TiCrAl6 [P4/mmm]
functional: r²SCAN
Ti magnetic moment: 0.19 μB
Cr magnetic moment: 3.02 μB